Calculations on Si at an interstitial site (Si_i) in polar orthorhombic hafnium oxide [Pca21] (in the growth that favours it most, with chemical potentials relative to the elements of 0 eV for Si) with r²SCAN with HSE06 band edges (remark: a lower state may be missing; not checked against measurements) yield a formation energy with Fermi level at valence band top (charge +3) of -5.02 eV, a formation energy with Fermi level at valence band top (charge +2) of -2.09 eV, a formation energy with Fermi level at valence band top (charge +1) of 2.46 eV, a formation energy with Fermi level at valence band top (charge 0) of 6.87 eV, a formation energy with Fermi level at valence band top (charge -1) of 12.05 eV and a formation energy with Fermi level at valence band top (charge -2) of 16.52 eV. Calculations on interstitial W in tetragonal PbTiO3 [P4mm] (in the growth that favours it most, with chemical potentials relative to the elements of -1.73 eV for W) with r²SCAN with HSE06 band edges (remark: a lower state may be missing; the guest may have taken a host atom's site; not checked against measurements) yield a formation energy with Fermi level at valence band top (charge +3) of -0.35 eV. With r²SCAN+rVV10 with HSE06 band edges + a hydrogenic model with r²SCAN's band mass, we obtain for Na at an interstitial site (Na_i) in tungstenite (tungsten disulfide) [P63/mmc] (in the growth that favours it most, with chemical potentials relative to the elements of -1.22 eV for Na) (remark: a lower state may be missing; not checked against measurements) a formation energy with Fermi level at valence band top (charge 0) of 1.72 eV. Calculations on a H-on-F substitution (H_F) in rhombohedral aluminum fluoride (in the growth that favours it most, with chemical potentials relative to the elements of -0.71 eV for H and -5.17 eV for F) with r²SCAN with HSE06 band edges (remark: not checked against measurements) yield a formation energy with Fermi level at valence band top (charge +2) of -7.86 eV, a formation energy with Fermi level at valence band top (charge 0) of 0.79 eV and a formation energy with Fermi level in mid gap of 0.79 eV. With r²SCAN with HSE06 band edges, we obtain for a Mg-on-Pb substitution (Mg_Pb) in antiferroelectric lead zirconate (on the 4g site with 4 O neighbours at a mean 2.50 Å, in the growth that favours it most, with chemical potentials relative to the elements of -4.85 eV for Mg and -1.39 eV for Pb) (remark: not checked against measurements) a formation energy with Fermi level at valence band top (charge 0) of 1.34 eV, a formation energy with Fermi level at valence band top (charge -1) of 5.22 eV, a formation energy with Fermi level at valence band top (charge -2) of 8.43 eV and a formation energy with Fermi level in mid gap of 1.34 eV. Calculations on B at an interstitial site (B_i) in yttrium aluminum garnet (YAG) (in the growth that favours it most, with chemical potentials relative to the elements of -0.09 eV for B) with r²SCAN with HSE06 band edges (remark: a lower state may be missing; not checked against measurements) yield a formation energy with Fermi level at valence band top (charge +2) of -3.31 eV, a formation energy with Fermi level at valence band top (charge +1) of 0.93 eV, a formation energy with Fermi level at valence band top (charge 0) of 6.24 eV and a formation energy with Fermi level at valence band top (charge -1) of 11.84 eV. Calculations on Au at an interstitial site (Au_i) in 3C-silicon carbide (in the growth that favours it most, with chemical potentials relative to the elements of 0 eV for Au) with r²SCAN with HSE06 band edges (remark: a lower state may be missing; not checked against measurements) yield a formation energy with Fermi level at valence band top (charge +2) of 8.72 eV, a formation energy with Fermi level at valence band top (charge +1) of 8.25 eV and a formation energy with Fermi level in mid gap of 9.36 eV. Calculations on P on O's site in B-Nb2O5 [C2/c] (on the 4e site with 2 Nb neighbours at a mean 1.93 Å, in the growth that favours it most, with chemical potentials relative to the elements of -1 eV for P and -3.19 eV for O) with r²SCAN with HSE06 band edges (remark: a lower state may be missing; an unsure finite-size correction; not checked against measurements) yield a formation energy with Fermi level at valence band top (charge +7) of -18.54 eV and a formation energy with Fermi level in mid gap of -4.32 eV. Calculations on As on Se's site in zinc-blende ZnSe [F-43m] (in the growth that favours it most, with chemical potentials relative to the elements of -0.22 eV for As and -1.48 eV for Se) with r²SCAN with HSE06 band edges (remark: not checked against measurements) yield a formation energy with Fermi level at valence band top (charge +1) of 1.34 eV, a formation energy with Fermi level at valence band top (charge -1) of 1.73 eV and a formation energy with Fermi level in mid gap of 0.52 eV. Calculations on a Sb-on-Ti substitution (Sb_Ti) in cubic strontium titanate (in the growth that favours it most, with chemical potentials relative to the elements of -0.52 eV for Sb and -6.19 eV for Ti) with r²SCAN with HSE06 band edges (remark: not checked against measurements) yield a formation energy with Fermi level at valence band top (charge +1) of -2.48 eV and a formation energy with Fermi level in mid gap of -0.82 eV. With r²SCAN with HSE06 band edges, we obtain for an As-on-O substitution (As_O) in ceria (CeO2) (in the growth that favours it most, with chemical potentials relative to the elements of 0 eV for As and -3.28 eV for O) (remark: an unsure finite-size correction; not checked against measurements) a formation energy with Fermi level at valence band top (charge +7) of -10.54 eV, a formation energy with Fermi level at valence band top (charge +6) of -8.36 eV, a formation energy with Fermi level at valence band top (charge +5) of -8.07 eV and a formation energy with Fermi level in mid gap of 1.00 eV. Calculations on Pt at an interstitial site (Pt_i) in h-boron nitride (in the growth that favours it most, with chemical potentials relative to the elements of 0 eV for Pt) with r²SCAN+rVV10 with HSE06 band edges (remark: a lower state may be missing; not checked against measurements) yield a formation energy with Fermi level at valence band top (charge +1) of 2.78 eV, a formation energy with Fermi level at valence band top (charge 0) of 4.06 eV, a formation energy with Fermi level at valence band top (charge -1) of 8.72 eV, a formation energy with Fermi level at valence band top (charge -2) of 12.83 eV and a formation energy with Fermi level in mid gap of 4.06 eV.